When BaNdMn2O5 (P4/mmm) is calculated with r2SCAN+U (remark: In frozen waves, with the same functional and other k-points, the mode nearest to the one at 178 cm⁻¹ lies at 191, so that frequency is doubtful), the dω_max/dP is 7.8 cm-1/GPa, the Grüneisen constant of the highest-frequency vibration is 1.76, the minimum mode Grüneisen parameter for frequencies at or above 50 cm-1 is 0.45 and the bulk modulus is 126 GPa.
We ran r2SCAN+rVV10 on Ag2Al2Te3S (C2) and found that its high-frequency edge of the phonon DOS is 434 cm-1, its highest LO phonon frequency at Γ is 434 cm-1, its phonon band centre is 164 cm-1, its Debye temperature from the first moment of the phonon density of states is 315 K, its maximum phonon gap width Δω$_{max}$ is 67 cm-1 and its zero-point energy (ZPE) is 30.5 meV per atom.